DFT results

LaTe [P63/mmc]; r²SCAN+rVV10; resistivity times mean free path along worst axis: 36.5 ×10⁻¹⁶ Ω m²
Sc8As3P3S [R-3m]; r2SCAN meta-GGA (remark: metallic, and in good metals electrons carry most of the heat); bulk over shear modulus: 1.45; longitudinal sound speed: 6.73 km/s; transverse sound speed: 4.03 km/s; mean sound speed: 4.46 km/s; Debye temperature: 487 K; minimum lattice thermal conductivity: 1.1 W/(m K)
NiFe2Mo [P4/mmm]; r2SCAN meta-GGA (remark: metallic, and in good metals electrons carry most of the heat); bulk over shear modulus: 2.39; longitudinal sound speed: 5.80 km/s; transverse sound speed: 3.01 km/s; mean sound speed: 3.37 km/s; Debye temperature: 438 K; minimum lattice thermal conductivity: 1.3 W/(m K)
YAuOS [P2221]; r2SCAN meta-GGA; electron mass (along c): 0.62 m_e; electron mass (along a): 0.79 m_e
Y8C3Te2 [P-1]; r2SCAN meta-GGA; electrons per atom (filled shells, Y 4d): 2.0; electrons per atom (filled shells, C 2p): 3.4; band centre from the Fermi level (filled shells, C 2p): -2.30 eV; electrons per atom (filled shells, Te 5s): 1.6; band centre from the Fermi level (filled shells, Te 5s): -12.47 eV; electrons per atom (filled shells, Te 5p): 4.5
Au2SrSb [Cmcm]; r2SCAN meta-GGA; permittivity at 633 nm (ε1): 7.3; permittivity at 633 nm (ε2): 16
Mg8NiGa2 [C2/m]; r2SCAN meta-GGA; mean Bader basin volume (Mg): 8.1 Å³; mean Bader basin volume (Ni): 52.4 Å³; mean Bader basin volume (Ga): 47.5 Å³
TlNa2K3Br6 [C2/m]; r²SCAN+rVV10; theoretical band gap: 4.07 eV
Y6C2Se2S [C2/m]; r2SCAN meta-GGA; elastic constant (C11): 176 GPa; elastic constant (C12): 45.6 GPa; elastic constant (C13): 50.8 GPa; elastic constant (C22): 171 GPa; elastic constant (C23): 50.6 GPa; elastic constant (C33): 141 GPa
NiMnGe [P-62m]; r2SCAN meta-GGA; energy of formation: -0.33 eV/atom
MnTi3Sn2P6O24 [R3]; r²SCAN+U; elastic constant (C11): 95.6 GPa; elastic constant (C12): 4.4 GPa; elastic constant (C13): 37.3 GPa; elastic constant (C33): 120 GPa; elastic constant (C44): 43.6 GPa; elastic constant (C14): -3.2 GPa
SnGa [Cmcm], recoil-free γ-ray resonance absorption by tin-119; r2SCAN meta-GGA; isomer shift against CaSnO3 or SnO2 (Sn): 2.51 mm/s; quadrupole splitting (Sn): -0.76 mm/s; field gradient Vzz (Sn): 8.94 ×10²¹ V/m²; field gradient's asymmetry (Sn): 0.44
C36H28CuN2O2 [P-1]; r²SCAN+rVV10; quadrupole coupling size (Cu): 14.1 MHz; highest NQR line (Cu): 7.54 MHz; field gradient Vzz (O): 11.7 ×10²¹ V/m²; field gradient's asymmetry (O): 0.73; quadrupole coupling size (O): 7.22 MHz; highest NQR line (O): 2.00 MHz
AlIn5 [P4/mmm]; r2SCAN meta-GGA; colour CIELAB (L*): 97; colour CIELAB (a*): 0.00; colour CIELAB (b*): 0.00; colour CIELAB (C*): 0.00
NbZrSrBaO6 [F-43m]; r2SCAN meta-GGA; quadrupole coupling size (O): 0.641 MHz; highest NQR line (O): 0.184 MHz
Ir2ZrHf [Cmcm]; r2SCAN meta-GGA; plasma frequency: 4.14 eV; rms Fermi velocity: 6.13 ×10⁵ m/s; resistivity times mean free path: 18.3 ×10⁻¹⁶ Ω m²; lowest plasma frequency: 2.18 eV; highest plasma frequency: 5.74 eV; resistivity times mean free path along best axis: 10.3 ×10⁻¹⁶ Ω m²